harmonic transition-state theory on rev-vdW-DF2 run on the reaction Al(C2H5)3* → Al(C2H5)2* + C2H5* on Al/Ni-terminated NiAl(110) precovered with 12.8 Al per nm², 0.94 nm² cell (remark: this method missed its lab check on clean surfaces' barriers; an adsorbed state may be short-lived; no saddle, as the path falls straight to the products; may be too fast, as any rise to the separated fragments isn't counted) finished: log₁₀ of the forward rate constant kf (s⁻¹) at 200 °C = 12.4, log₁₀ of the forward rate constant kf (s⁻¹) at 300 °C = 12.4, log₁₀ of the forward rate constant kf (s⁻¹) at 400 °C = 12.4
DFT (r2SCAN) run on 4H-SiC, Bi_Si defect, polytype: 4H, site: Si (hexagonal), charge: +1 e finished: radial distance R of the 4 nearest C atoms from Bi = 2.15 Å, Bi–C stretching force constant for the 4 nearest C neighbors = 13.1 eV/Å²
harmonic transition-state theory on RPBE//rev-vdW-DF2 run on elementary step CH3N(CH3)CHC(CH2)O* + O* → CH3N(CH2)CHC(CH2)O* + OH* on Cu(111) finished: log10 of the forward rate constant in s⁻¹ at 200 °C, per site at unit coverages = 9.5, log10 of the forward rate constant in s⁻¹ at 300 °C, per site at unit coverages = 10.2, log10 of the forward rate constant in s⁻¹ at 400 °C, per site at unit coverages = 10.7, log10 of the reverse rate coefficient in s⁻¹ per surface site at 300 °C, for unit coverages of the reacting species = 11.1
PBE0-D3(BJ) run on gaseous Ag(dmae), dmae: 2-dimethylaminoethoxo finished: interatomic distance between the central silver atom and the oxygen atom of the ligand = 2.099 Å, interatomic distance between the central silver atom and the nitrogen atom of the ligand = 2.436 Å, IAO partial charge of the central Ag atom = 0.63 e, QTAIM charge on the central Ag = 0.56 e
r2SCAN+rVV10//rev-vdW-DF2 run on dissociation of adsorbed CH3N(CH3)CH2CHN(CH3)CH3 into adsorbed CH3N(CH3)CH2CN(CH3)CH3 and H on Co(0001) (remark: the same calculation in rev-vdW-DF2 missed its lab check) finished: activation energy (Ea) relative to the adsorbed reactant state = 0.61 eV
B3LYP-D4/C-PCM run on the second transition state in the aqueous cleavage of the B-N bond of B(OH)2-NHSiH3 (a cluster model of SiBN) by acid hydrolysis with H3O⁺, 3 further explicit waters, etchant at 1 mol/L, associative path; at this point: H transfer finished: distance between the central B and the leaving N = 1.632 Å, imaginary frequency magnitude = 441 cm⁻¹
rev-vdW-DF2 run on the reaction cyclo[C(CC)CCCHCHCH]* → CCHCHCHC(C)CC* on Mo(321) (remark: this method missed its lab check) finished: activation energy (Ea) relative to the adsorbed reactant state = 0.88 eV
DFT (r2SCAN) run on P at the (21-31) twin boundary in hcp Ru, 1 solute atom per 0.93 nm² (remark: only its sign was checked against measurements; the host has moments that may be an artifact) finished: Δ(2γ_int) per solute atom in the Rice-Wang model, solute in the as-cleaved position (negative = embrittling) = -1.23 eV, solute-induced change in work of separation, without solute migration to a more stable surface site = -0.21 J/m^2
r2SCAN+rVV10//rev-vdW-DF2 run on Al(CH3)3I* → Al(CH3)2I* + CH3* on Al/Sc-terminated Al3Sc(111) (remark: this method puts whole depositions too far uphill; an adsorbate has partly split) finished: reaction energy with each species adsorbed separately = -0.43 eV
transition-state theory on r2SCAN+rVV10 run on bare TiN(100), reaction BuCCH → C6H9* + H* (by C-H scission, with the H going to the surface's N; BuCCH = 1-hexyne), 1.16 nm² cell, gas at 10 Pa (remark: this method missed its lab check on sticking probabilities; with estimated vibrations) finished: log10 of the first-order pre-exponential factor for reaction of the adsorbed species in s⁻¹ at 250 °C = 13.2, log10 of the surface reaction rate constant relative to the adsorbed state, k in s⁻¹, T = 250 °C = 2.6
PBEsol (partly with r2SCAN force constants) + T-matrix run on wurtzite GaN, Ir_Ga defect, net charge +2 e (remark: not checked against measurements; the defect's scattering is probably a little low; a weak resonance can come from the cell's size; from a small supercell, whose images affect the defect strongly) finished: frequency of resonant phonon scattering = 2.3 THz
r2SCAN+rVV10 run on wurtzite AlN with Li on 2.08% of the cation sites and Hf on 4.17% of the cation sites, stress-free, one quasi-random Al45Hf2LiN48 cell, single domain (remark: not checked against measurements) finished: 33 component of the piezoelectric stress tensor e = 1.72 C/m2, 31 component of the piezoelectric stress tensor e = -0.63 C/m2, 15 component of the piezoelectric stress tensor e = -0.31 C/m2, thin-film piezoelectric stress constant e31,f (clamped) = -1.20 C/m2
DFT (r2SCAN) run on amorphous InGaZnO4 of low density (4.75 g/cm³), O atom (neighbours Ga at 1.86 Å (which has 4 O), Ga at 1.86 Å (3 O), In at 2.11 Å (5 O); 2.97 Å from the defect) at interstitial H (charge -1; as H on metal; nearest metals Ga at 1.5 Å and In at 3.3 Å) (remark: such values missed their lab check; a learned potential made the glass; usually not the lowest form at this charge) finished: ¹⁷O QCC (C_Q) = 4.88 MHz, EFG asymmetry parameter η = 0.21
HSE06 on r2SCAN+rVV10 geometries run on scandium-doped GaN, hexagonal BN-like polymorph with planarity enforced, 25% cation-site doping, film constrained in plane to the (0001) net of the wurtzite phase, equibiaxial strain +3%, alloy modeled by one Ga36Sc12N48 SQS (remark: this method missed its lab check) finished: theoretical band gap Eg (counting any defect levels) = 2.9 eV
rev-vdW-DF2 run on CH3C(CH2)OH* → CH3C(CH)OH* + H* on Co/Si-terminated CoSi2(110) finished: C-H separation at the saddle point for the dissociating bond = 1.59 Å, magnitude of the imaginary frequency at the transition state in the rigid-slab approximation = 745 cm⁻¹, transition-state net Bader charge of the adsorbate = -0.35 e, zero-point energy correction to the forward activation energy = -0.13 eV
HISS run on interstitial H in amorphous In-Ga-Zn oxide (In:Ga:Zn = 4:1:1), 174-atom sample no. 1, Fermi level at the conduction band minimum, against ½H2 (remark: a learned potential made the glass; not checked against measurements) finished: formation energy at the most stable site in charge state +1 = -1.44 eV, formation energy at the most stable site in charge state -1 (hydride only at charge -1) = 0.70 eV
HSE06-D3(BJ)//r2SCAN+rVV10 with a ωB97M-V cluster correction run on Si0.5Ge0.5(100)-(2×1) with one Cl per dimer atom, etch step (*Si)2(*SiCl)GeCl + Cl2(g) → (*Si)2GeCl2 + *SiCl2 (Cl2 breaking the Ge-Si dimer bond), bonded neighbors of one Ge in the initial state: Cl (2.16 Å), Si (2.40 Å), Si (2.41 Å), Si (2.46 Å), lateral cell area 1.22 nm² (remark: not checked against measurements; one random arrangement of the alloy) finished: ΔE_ads before reaction (negative if bound) = -0.18 eV, energy change from the separated reactants to the product = -1.70 eV
BEEF-vdW on rescaled rev-vdW-DF2 geometries run on single B-for-Ta substitution 4.0 Å under the terminating Al plane of Al3Ta(110), B does not stay on-site when relaxed (remark: the same calculation in rev-vdW-DF2 missed its lab check on pure metals) finished: substitution energy E_sub with BH3 gas minus 3/2 H2 as the B reservoir and solid Ta as the Ta reservoir = 2.39 eV
optB88-vdW//rev-vdW-DF2 run on (1 0 1) tetragonal VAl3 surface in I4/mmm, outer planes as cut: Al/Al/Al/V at depths of 0.0/0.9/1.7/2.6 Å, axes: 3.8 × 3.8 × 8.3 Å (remark: not checked against measurements) finished: E_vac − EF = 4.7 eV
r2SCAN+rVV10 run on ZrO2 + 6.25 at.% Sc (cation basis), orthorhombic Pbca, antipolar, with 1.56% of O sites empty to balance the dopant charge, in-plane cell vectors of the polar phase's (001) plane scaled by +2% biaxial strain, own orientation of lowest energy, one special quasi-random Zr30Sc2O63 cell (remark: not checked against measurements) finished: pseudocubic short-axis length = 4.956 Å, middle pseudocubic lattice parameter = 5.161 Å, longest edge of the pseudocubic cell = 5.365 Å
DFT (PBEsol) run on Mg-substituted polar orthorhombic HfO2 with Mg on 3.12% of cation sites and 1.56% of the O sites vacant to compensate it, biaxially strained (+2%) (111) film, single Hf31MgO63 SQS, coherent polarization reversal by exchange of the polar and nonpolar spacer layers (remark: not checked against measurements; another path to the same state is lower) finished: energy barrier for polarization reversal = 62.0 meV per formula unit
r2SCAN ΔSCF on r2SCAN+rVV10 geometries run on Si(100)-(2×1) with every dimer capped by one OH and one H, the OH groups aligned on one side of the row, Xe atom (no bond to the surface) of reacted XeF2 (split into Xe (with no bond to the surface) and 2 × F (on Si)), coverage 0.85 × 10¹⁴ cm⁻² (remark: not checked against measurements; other products may be lower) finished: shift in Xe 3d5/2 core ionisation energy relative to xenon attached to 2 F in XeF2 gas = -4.75 eV, Xe 3d5/2 binding-energy shift excluding final-state relaxation, relative to Xe coordinated to 2 F in gaseous XeF2 = -3.66 eV, core-hole screening part of the Xe 3d5/2 CLS relative to Xe coordinated to 2 F in an isolated XeF2 molecule = -1.09 eV
DFT (r2SCAN) run on polar orthorhombic (Pca21) HfO2 with Sc on 6.25% of the cation sites and F on 3.12% of the anion sites, mechanically free, single Hf30Sc2O62F2 SQS, monodomain, long axis as 1, polarization as 3, sign of P taken from the fluorite reference (remark: not checked against measurements) finished: 33 component of the piezoelectric stress tensor e = -1.19 C/m2, 31 component of the piezoelectric stress tensor e = -1.80 C/m2, 32 component of the piezoelectric stress tensor e = -1.43 C/m2, 15 component of the piezoelectric stress tensor e = -0.31 C/m2, 24 component of the piezoelectric stress tensor e = 0.56 C/m2
r2SCAN-D4//PBE0-D3(BJ) run on gas-phase reaction MoF5(NHtBu) → MoF5 + NHtBu (remark: not checked against measurements) finished: ΔH_diss(298 K) of the bond = 232.5 kJ/mol
PW6B95-D3(BJ)//ωB97X-D3(BJ) run on gas-phase formation of MoO2BrCl and SiBrCl3 from MoO2Br2 and SiCl4 via ligand exchange (remark: not checked against measurements) finished: ΔH_rxn at 298 K = 12.2 kJ/mol
PBE0-D3(BJ)/SMD//B3LYP-D4 run on aqueous cleavage of the Ge-Ge bond of GeH3-GeH3 (a cluster model of germanium) by water, direct mechanism in pure water, no adduct, 3 extra explicit H2O, alternative to the lowest-energy path found (remark: this method missed its lab check; ωB97M-V's barriers for Ge and SiGe are far above those from measured etch rates) finished: maximum Gibbs energy rise from the reactants or any minimum to a later transition state at 25 °C = 163.2 kJ/mol
DFT (r2SCAN) run on amorphous In-Ga-Zn oxide (In:Ga:Zn = 5:1:6), In atom (neighbours O at 2.12, 2.18, 2.24, 2.26 and 2.30 Å; H at 1.85 Å; nearest metal In at 3.09 Å; 1.85 Å from the defect) at an O vacancy holding one H (charge +1; as H on metal; the missing O was bonded to 3 In; nearest metals In at 2.1 Å, In at 2.3 Å, In at 2.6 Å, In at 2.9 Å and In at 3.3 Å) (remark: not checked against measurements; a learned potential made the glass; without the cell's charged background, about 0.2 eV higher per unit of positive charge; with the core hole its sign may differ) finished: initial-state ΔBE(In 1s) vs. the In mean in the defect-free film = 0.31 eV, initial-state ΔBE(In 1s) vs. the same atom without the defect = 0.36 eV
DFT (r2SCAN) run on CsCl-type NiAl(110) / about 10 Å of melt-quenched Ti3SiN4 / CsCl-type NiAl(110) junction, mean of 3 small samples, listed from the bottom up, close-packed rows parallel (remark: this method missed its lab check; a learned potential made the glass; it has moments that may be an artifact) finished: rigid work of separation at the weakest rigid cut = 2.78 J/m^2, relaxed work of separation at the weakest rigid cut = 2.01 J/m^2
RPBE//r2SCAN+rVV10 run on amorphous Al2O3 with 7.2 F per nm², reaction Al(hfac)2* + F* + Hhfac(g) → Al(hfac)3* + HF(g) at a top Al atom (originally bonded to 2 O and 2 F), 1.11 nm² cell (remark: not checked against measurements; a state may be metastable; crowded by its periodic images; one patch of a glass that a learned potential made; the surface is metastable, as it has a lower form) finished: reaction energy of ligand uptake = 2.04 eV
DFT (LDA) run on Ca-doped m-Hf0.5Zr0.5O2 (P21/c), 3.12 cat% Ca, with 1.56% compensating O vacancies, in-plane cell vectors of the polar phase's (111) plane scaled by +2% biaxial strain, own orientation of lowest energy, one special quasi-random Zr16Hf15CaO63 cell (remark: not checked against measurements) finished: one third of the trace of the static dielectric tensor at fixed strain = 19.3, out-of-plane static dielectric constant (constant strain, long axis ~55° and twofold axis ~55° from the film normal, normal inside the obtuse angle) = 20.1, tr(ε∞)/3 = 5.24, lowest principal static dielectric constant at constant strain = 16.4, intermediate principal value of the clamped static dielectric tensor = 20.4, largest principal static εr at constant strain = 21.1
HSE06 on r2SCAN geometries run on amorphous oxide with a metal composition of In:Ga:Zn = 5:1:3, O atom (bonded to 4 In; 3.99 Å from the defect) at an O vacancy holding two H (charge 0; as two H on metals; the missing O was bonded to 3 In and 1 Zn; nearest metals In at 1.9 Å, In at 2.5 Å, In at 2.5 Å, Zn at 2.6 Å and In at 3.6 Å) (remark: such values missed their lab check; a learned potential made the glass; the sign means little, as η is near 1) finished: ¹⁷O QCC (C_Q) = 3.28 MHz
r2SCAN with HSE06 band edges + a polaron self-interaction correction run on MgO in Fm-3m, Y on Mg's site (remark: less sure for a partly filled d or f shell; the host's gap may be too narrow; this method missed its lab check) finished: transition level ε(+/0) measured from the VBM = 6.03 eV, transition level ε(+/0) measured down from the CBM = 0.51 eV